Calculated properties

r2SCAN+rVV10 predicts that Mo(CO)6 adsorbed on H-terminated Si(100)-(2×1) with one H per dimer atom (intact molecule, surface coverage 0.85 nm^-2) has a distortion energy of the surface on adsorption of 0.01 eV, an E_def(adsorbate) of 0.01 eV, an adsorbate-surface interaction energy relative to the deformed fragments of -0.43 eV and a nonlocal dispersion contribution to the adsorption energy of -0.35 eV.

r2SCAN meta-GGA gives layered hexagonal (held flat) GaN with Zn on 4.17% of the cation sites and Nb on 2.08% of the cation sites (stress-free, one quasi-random Ga45Zn2NbN48 cell) (remark: not checked against measurements) a relative energy with respect to the wurtzite phase of 447.6 meV per formula unit.

CCSD(T)//ωB97X-D3(BJ) predicts that gaseous Ir(CNMe) (name: (methyl isocyanide)iridium) (remark: not checked against measurements) has a first vertical ionization energy of 7.48 eV and an adiabatic ionisation potential (AIP) of 7.42 eV.

transition-state theory on CCSD(T)//PBE0-D3(BJ) predicts that the gas-phase reaction Pt(dmap)2 + H2O → Pt(OH)(dmap) + Hdmap (dmap: 1-dimethylamino-2-propoxo) (remark: not checked against measurements; the saddle lies below the separated products; the barrier from the reactants' complex may be much higher) has a log10 of the pseudo-first-order rate constant in s⁻¹ at 100 Pa of co-reactant and 200 °C of -11.6, a log10 of the pseudo-first-order rate constant in s⁻¹ at 100 Pa of co-reactant and 300 °C of -7.8 and a log10 of the pseudo-first-order rate constant in s⁻¹ at 100 Pa of co-reactant and 400 °C of -5.7.

r2SCAN meta-GGA predicts that an O atom (bonded to 1 In, 1 Ga and 2 Zn; 3.55 Å from the defect) at an O vacancy (charge +2; the missing O was bonded to 1 In and 3 Zn; nearest metals Zn at 2.2 Å, In at 2.2 Å, Zn at 2.4 Å, Zn at 2.5 Å and Zn at 3.3 Å) in non-crystalline InGaZnO4 (remark: such values missed their lab check; a learned potential made the glass) has a ¹⁷O quadrupole coupling constant (C_Q) of 1.97 MHz and an asymmetry ηQ of the quadrupole coupling tensor of 0.72.

r2SCAN meta-GGA gives As on Si's site next to interstitial O in alpha-quartz SiO2 in P3221 (charge -1) a Bader charge of one O atom 0.9 Å from the defect center of -1.37 e, a Bader charge of one O atom 1.8 Å from the defect center of -1.27 e, an average partial charge from Bader analysis of 2 oxygen atoms 2.0 Å away from the defect center of -1.39 e, a Bader charge of one Si atom 2.1 Å from the defect center of 3.22 e, a Bader charge of one O atom 2.7 Å from the defect center of -1.41 e and a Bader charge of one Si atom 2.8 Å from the defect center of 3.23 e.

r2SCAN-D4//PBE0-D3(BJ) gives the gas-phase reaction LuF3 → LuF2 + F (remark: not checked against measurements) an enthalpy of bond dissociation at 298 K of 621.2 kJ/mol.

r2SCAN+rVV10 with PBEsol's Born charges and ε∞ predicts that anatase TiO2 with 4 Ga for Ti and 2 O vacancies in 8 formula units (lowest arrangement found, stress-free, space group P1, the ideal anatase cell's axes a ≤ b, single domain at 0 K and fixed strain) (remark: this method missed its lab check; the anatase cell is probably only metastable; the anatase cell is partly reconstructed) has a relative permittivity εr in the b direction from the D–E chord between ±1 MV/cm of 22.8, a b-axis induced polarization at E = 1 MV/cm (stiffer bias polarity) of 1.92 μC/cm2, an energy stored per unit volume in a 1 MV/cm field along the stiffer of the ±b directions of 0.96 J/cm³, an electric-field-induced polarisation under 1 MV/cm in the more polarisable sense of the b axis of 1.93 μC/cm2 and an energy storage density at 1 MV/cm along b, in the softer direction of 0.97 J/cm³.

HSE06-D3(BJ)//r2SCAN+rVV10 gives the reaction GeH4(g) → GeH3* + H* (dissociative adsorption; GeH3 goes to the P atom and H to the Si atom) at the two atoms of one dimer (bare Si and bare P) on 2×1-reconstructed clean Si(001) (A = 2.36 nm² per surface cell) (remark: r2SCAN+rVV10 missed its lab check on barriers; its electronic state is in doubt) an activation energy with respect to the adsorbed reactant of 0.28 eV, a transition-state energy relative to the separated reactants of 0.11 eV, an activation energy of the reverse reaction of 1.83 eV and an energetic span δE, max(Ej − Ei) with state j after state i of 0.28 eV.

r2SCAN meta-GGA predicts that the aluminum-silicon pair (AlHf–SiHf) in ferroelectric orthorhombic hafnium oxide (charge -3, C1 symmetry, atom: the defect's Al, with 6 O as neighbours) has a highest single-atom vibrational wavenumber with all other atoms frozen of 518 cm⁻¹, an Einstein-oscillator wavenumber ν̃_E for one atom vibrating along its second-stiffest axis in an otherwise rigid lattice of 369 cm⁻¹ and a lowest principal Einstein frequency of the atom with the rest of the lattice held fixed of 327 cm⁻¹.

optB88-vdW//rev-vdW-DF2 gives the reaction 4 Ru(acac)3(g) + 26 Al(CH3)2Cl(g) + 12 H2(g) → Ru4Al13(s) + 13 Al(CH3)Cl2(g) + 6 CH3CCC(CH3)O(g) + 6 CH3CHO(g) + 6 CH3CCH(g) + 39 CH3(g) + 12 H2O(g) (acac: acetylacetonate) (remark: this method missed its lab check, putting depositions too far uphill) a reaction energy without zero-point or thermal corrections of 85.63 eV, a ΔG_rxn (200 °C, each gas at 1 bar) of 52.62 eV, a ΔG_rxn (300 °C, each gas at 1 bar) of 46.38 eV and a ΔG_rxn (400 °C, each gas at 1 bar) of 40.22 eV.

rev-vdW-DF2 gives CH2CHC(O)CHCHCCH adsorbed on Mo(110) a shortest interfacial C–Mo bond, adsorbate C to surface Mo of 2.19 Å, a shortest interfacial O–Mo bond, adsorbate O to surface Mo of 2.08 Å, a max. C-C bond length (adsorbate) of 1.51 Å and a d(C–O) in the adsorbate of 1.37 Å.

LDA on r2SCAN+rVV10 geometries predicts that an isolated slab with 8 metal-atom layers built from bulk ferroelectric Pca21 ZrO2 in the (101) orientation (polar axis [001], F-substituted surfaces, 3 O per 37 Å² on each face exchanged for 2 F apiece) (remark: not checked against measurements; it may have no barrier to the lower form; only metastable) has a vacuum level of the positively polarized surface relative to the negatively polarized surface of -0.97 eV.

rev-vdW-DF2 gives CH3NCH2 adsorbed on N/Ti-terminated TiN(100) a shortest interfacial N–Ti bond, adsorbate N to surface Ti of 2.23 Å, a longest carbon-hydrogen bond length in the adsorbate of 1.10 Å and a longest carbon-nitrogen bond length in the adsorbate of 1.46 Å.

rev-vdW-DF2 predicts that AlCl4 on the Al/Rh-terminated (110) surface of RhAl (remark: some starts fell apart, so it may be short-lived) has a shortest interfacial Cl–Rh bond, adsorbate Cl to surface Rh of 2.57 Å, a shortest interfacial Cl–Al bond, adsorbate Cl to surface Al of 2.65 Å and a longest aluminum-chlorine bond length in the adsorbate of 2.19 Å.

scalar-relativistic ωB97M-V gives the isolated neutral Au–Tl diatomic system (lowest-energy state found, with respect to the isolated atoms) (remark: not checked against measurements) an interatomic potential energy U(r) at r = 0.45 Å of 8301.3 eV, an interatomic potential energy U(r) at r = 0.5 Å of 5777.1 eV, an interatomic potential energy U(r) at r = 0.6 Å of 3040.7 eV, an interatomic potential energy U(r) at r = 0.7 Å of 1720.7 eV, an interatomic potential energy U(r) at r = 0.8 Å of 1015.8 eV and an interatomic potential energy U(r) at r = 0.9 Å of 621.1 eV.